N12-SX run on monoclinic AuSnAs (C2, monoclinic) finished: calculated smallest direct gap = 1.042 eV